Simulation summary

(001)-oriented FeCo4 surface (C2/m, monoclinic), 10.5 Å film by DFT (PBEsol) => theoretical energy gap 0.00 eV
TaSi2C3 (P3m1), (11-20) surface, 7.9 Å film by DFT-LDA => workfunction 4.36 eV
CuPt-type Ga2AsSb, neutral interstitial antimony (Sb_i), 28-atom cell, from the pure elements by DFT (PBE) (remark: doubtful: it includes the strain energy of another functional's geometry) => formation energy 3.66 eV
1T-TiSe2, two-dimensional structure, 2 layers by DFT-LDA => cleavage energy 0.34 J m-2
(010)-oriented Ba2Si3Ge surface (Imm2, orthorhombic), 4.7 Å film by DFT (PBE) => workfunction 2.25 eV
CoRu, (001)-cut slab, about 12 Å thick, with Al for the outermost Ru by DFT (PBEsol) => net spin moment 0.30 μ_B/atom
Li4WO4 (I4/m), (101) surface, 8.8 Å film by DFT (PBE) (remark: doubtful: the gap is so narrow that the bands may be crossed or inverted) => theoretical energy gap 0.09 eV
(010)-oriented InS surface (Pnnm, orthorhombic), 21.4 Å film by DFT (PBE) => surface formation energy 0.76 J m-2
Ga3Nb3N8 (Pm, monoclinic), zinc on the gallium site (Zn_Ga) (site 2 of 3), 1 in 6 by DFT (PBE) => largest on-site spin moment 0.108 μ_B
InGaP2 (R-3m, rhombohedral), neutral vacant indium site (Va_In), 28-atom cell, from the pure elements by r2SCAN meta-GGA => formation energy 2.04 eV
(11-20)-oriented GaAlNAs surface (R3m, rhombohedral), 3.6 Å film by DFT (PBEsol) => electron affinity 3.54 eV
ScCdInO4 (R3m, rhombohedral), neutral vacant cadmium site (Va_Cd), 49-atom cell by DFT (PBE) => total magnetic moment per cell 2 μ_B, largest on-site spin moment 0.464 μ_B